formula  symmetry  case  theory  result
MnCoPt<sub>3</sub>Pd<sub>3</sub>  P-4m2  -3.6% uniaxial strain along [001]  PBEsol  density of states within about 0.2 eV of the Fermi level 1.340 states/eV per atom; spin polarisation near the Fermi level -36.75 %; largest spin moment on one atom 3.952 μB
Ga4AlP2As3  R3m  -1.5% biaxial strain in the (0001) plane  GFN1-xTB (tight binding)  volume 22.4 Å³/atom
Pb<sub>2</sub>ZrNbO<sub>6</sub>  Pmm2  -  SevenNet-0 (machine-learned potential)  lowest optical phonon at the zone centre (negative if imaginary) -75.75 cm⁻¹
Ba<sub>3</sub>SnTi<sub>2</sub>O<sub>9</sub>  P4/mmm  at 15 GPa  PBEsol  electron effective mass 0.58 m_e